Mo3WS8, freestanding sheet, uniaxially strained by +4.5% along a shortest lattice vector by DFT (PBEsol) => electron affinity 4.4 eV
ZrHfSe4 (space group Pmmn, #59) by HSE06@PBE => computed direct band gap 1.147 eV
InGa7P8 (space group P3m1), +1% biaxial strain in the (0001) plane by DFT-LDA => strain along the (0001) plane normal -0.395 %
Pd4HfTe5Se5 (space group P3m1, #156) by rev-vdW-DF2 => V/N 23 Å³ per atom
AlCuO2 (space group P6_3/mmc, #194), lattice fixed to that of CuGaO2 by HSE06 hybrid DFT => computed direct band gap 4.171 eV
SiGe (space group P63/mmc) by DFT (PBEsol) => DOS within ~0.2 eV of EF 0.366 states/eV per atom, energy relative to the Imm2 phase 267.3 meV/atom, Hill shear modulus 26.67 GPa, VRH Young's modulus 71.38 GPa
LuRbAsI (space group R3m, #160) by PBE0@PBE => computed bandgap 3.4 eV
PtHfS4 (space group P2/m, #10), -0.8% axial strain in the [001] direction by HSE06@PBE => computed bandgap 1.3 eV